Within harmonic transition-state theory on RPBE//rev-vdW-DF2, the reaction MoHCp(CO)3* → MoCp(CO)3* + H* on Mo(110) precovered with 1.7 (Cp) per nm² (1.75 nm² cell) (remark: may be too fast, as any rise to the separated fragments isn't counted) is found to have a log10 of the reaction probability per collision from the gas (300 °C, if the layer doesn't block it) of 0.0.

the surface reaction CH3CH(CH3)OH(ads) → CH3CH(CH3)O(ads) + H(ads) on Cp-covered Rh(111) (1.9 Cp nm⁻²) (1.57 nm² cell) was studied in harmonic transition-state theory on RPBE//rev-vdW-DF2 (remark: any barrier to entering the layer is left out; may be too fast, as any rise to the separated fragments isn't counted), where its log10 of the reaction probability per collision from the gas (300 °C, if the layer doesn't block it) equals -12.7.